First-principles data

* indium telluride In2Te (P-3m1): r²SCAN+SOC atomic volume 31.1 Å^3/atom
* In2Li2SiS6 (Cc), neutral S vacancy defect (Vac_S) (site 6 of 6), 44 atoms per supercell: HSE (remark: doubtful: the result may have an error that comes from the set-up or the analysis) average displacement of first-nearest-neighbor atoms away from the defect site -0.262 Å
* Al4CdAs4Se (R3m), (11-20) slab, 8.1 Å thin film: r²SCAN ionization potential (IP) 5.72 eV
* 1T-SiTe2 (P-3m1): r²SCAN+rVV10 unit cell dimension a 3.783 Å, unit cell dimension c 6.778 Å, ρ 5.599 g cm⁻³, average nearest-neighbor distance ⟨dNN⟩ 2.713 Å, mean Si–neighbor distance (6 nearest neighbors) 2.713 Å; vs observed: SiTe2 (phase not stated): density = 4.39 g/cm³
* MgAg2SnTe2Se2 (Fmm2): r²SCAN atomic volume 30.3 Å^3/atom
* Sc4In2O (I4/mmm): GGA-PBEsol incompressibility 84 GPa
* Mg4Pt2PdAu (R-3m), (10-10) surface, 3.9 Å film: BEEF-vdW (remark: doubtful) density of states within about 0.2 eV of the Fermi energy 0.329 states/eV per atom
* yttrium gallium iodide YGaI (P-3m1), two-dimensional crystal, 1L: r²SCAN+D3(BJ) E_vac − EF 4.14 eV
* Sn3GeS4Se4 (Pm): r²SCAN+D3(BJ) theoretical bandgap energy 0.74 eV
* hafnium ruthenium carbide HfRu3C (Pm-3m), F dopant on a C site (F_C), on 1 of 8 sublattice sites: HSE density of states within about 0.4 eV of the Fermi energy 0.403 states/eV per atom
* indium aluminum phosphide In3AlP4 (I-42m), Pb dopant on an In site (Pb_In) (site 1 of 2), on 1 of 12 sublattice sites: PBEsol+D3 (remark: doubtful: it includes the strain energy of another functional's geometry) energy of substitution 1.48 eV
* ScRh2Ni intermetallic (P4/mmm), Ir dopant on a Rh site (Ir_Rh), on 1 of 16 sublattice sites: GGA-PBEsol energy of substitution 0.00 eV
* FeCoNi3 (Cmcm): r²SCAN formation energy per atom -0.09 eV/atom
* yttrium copper antimonide YCuSb2 (P4/nmm): GGA-PBEsol atomic volume 21.8 Å^3/atom
* cesium rubidium gold antimonide Cs3Rb2AuSb2 (R-3m): r²SCAN hole eff. mass (directional harmonic avg.) 1.028 m_0, isotropic shear modulus μ (Hill approximation) 7.09 GPa, aggregate Young's modulus Y (VRH) 18.46 GPa, c11 29.35 GPa, c12 11.82 GPa, c13 4.85 GPa
* In3N2P (Cmc2_1): DFT-LDA density of states within about 0.4 eV of the Fermi energy 0.063 states/eV per atom